Simulation summary

crystal  symmetry  case  theory  result
In4GaAsSb4  R3m, No. 160  at a pressure of 3 GPa  PBEsol  lowest optical phonon at the zone centre (negative if imaginary) 23.43 cm⁻¹
In5GaP6  C222, No. 21  -  PET-MAD-S 1.6 (machine-learned potential)  lowest optical phonon at the zone centre (negative if imaginary) 67.09 cm⁻¹; mean lattice thermal conductivity at 300 K 37.71 W/(m K); mean lattice thermal conductivity at 300 K with a single isotope of each element 38.18 W/(m K)
Cu2SnS3  Cc, No. 9  at a pressure of 3 GPa  PET-MAD-S 1.6 (machine-learned potential)  lowest optical phonon at the zone centre (negative if imaginary) 48.85 cm⁻¹
ZrCu2Ga  Fm-3m  -  PBEsol  lowest optical phonon at the zone centre (negative if imaginary) 140.0 cm⁻¹; electron-phonon coupling constant λ 0.481; electrons' mean free path at 300 K 5.654 nm
ZrMoSe3Te  P3m1  +1.5% shear strain between [1-100] and [0001]  rVV10  lowest optical phonon at the zone centre (negative if imaginary) 19.34 cm⁻¹
CsNa2BiBr6  R3, No. 146  +2.4% (0001) biaxial strain  r²SCAN+D4  lowest optical phonon at the zone centre (negative if imaginary) 28.01 cm⁻¹; mean electronic relative permittivity 3.218; long-wavelength refractive index (mean over directions) 1.794; birefringence (extraordinary less ordinary index) -0.025
SrZnO2  R-3m  -  PET-OMAD-S (machine-learned potential)  lowest optical phonon at the zone centre (negative if imaginary) 128.8 cm⁻¹
GeIn4STe6  P-3m1  -  r²SCAN+rVV10  lowest optical phonon at the zone centre (negative if imaginary) -144.9 cm⁻¹
Sc2FeRuIn2  Amm2, No. 38  ε = +3.6% along [100], all other strain components zero  r2SCAN  lowest optical phonon at the zone centre (negative if imaginary) 103.5 cm⁻¹
In3C2  R-3m, No. 166  -  HSE06  lowest optical phonon at the zone centre (negative if imaginary) 38.27 cm⁻¹
Ca4AuCu  I422  -1% biaxial strain in the (001) plane  PBEsol  lowest optical phonon at the zone centre (negative if imaginary) -38.88 cm⁻¹
Sc2HfRu2  P-3m1, No. 164  -  PBEsol  lowest optical phonon at the zone centre (negative if imaginary) 123.0 cm⁻¹
Cu2In2S3Te  C2  +2.4% shear strain between [100] and [010]  PBEsol  lowest optical phonon at the zone centre (negative if imaginary) 63.76 cm⁻¹
Ag4CuIn  P3m1, No. 156  -  PBEsol  lowest optical phonon at the zone centre (negative if imaginary) 41.54 cm⁻¹
GaTaO4  Cmmm, No. 65  +2% strain applied along the [100] axis  PBEsol  lowest optical phonon at the zone centre (negative if imaginary) 112.2 cm⁻¹; mean lattice thermal conductivity at 300 K 15.83 W/(m K); mean lattice thermal conductivity at 300 K with a single isotope of each element 15.87 W/(m K)
InAl2BP4  P3m1, No. 156  -  r2SCAN  lowest optical phonon at the zone centre (negative if imaginary) 59.78 cm⁻¹
HfMoSe4  C2/m, No. 12  -  r²SCAN+rVV10  lowest optical phonon at the zone centre (negative if imaginary) 70.16 cm⁻¹
LaNbO4  I41/amd  -  r2SCAN  lowest optical phonon at the zone centre (negative if imaginary) 79.20 cm⁻¹
Ag2ZnBr4  I-4, No. 82  -  r2SCAN  lowest optical phonon at the zone centre (negative if imaginary) 22.07 cm⁻¹; mean electronic relative permittivity 3.704; long-wavelength refractive index (mean over directions) 1.925; birefringence (extraordinary less ordinary index) -0.033
LaAgSb  P-6m2, No. 187  -  PET-MAD-S 1.6 (machine-learned potential)  lowest optical phonon at the zone centre (negative if imaginary) 32.82 cm⁻¹
In3BN2P2  P-4m2, No. 115  -0.75% (001) biaxial strain  HSE06  lowest optical phonon at the zone centre (negative if imaginary) 74.78 cm⁻¹
SrAgO2  C2/m  -1.2% uniaxial strain along [001]  r2SCAN  lowest optical phonon at the zone centre (negative if imaginary) 58.62 cm⁻¹
Cd2HgZn3S6  P3m1  -  PET-MAD-S 1.6+D3(BJ) (machine-learned potential)  lowest optical phonon at the zone centre (negative if imaginary) 20.39 cm⁻¹
KAu2PSe4  I222, No. 23  at a pressure of 1.5 GPa  PET-OMat-S (machine-learned potential)  lowest optical phonon at the zone centre (negative if imaginary) 12.85 cm⁻¹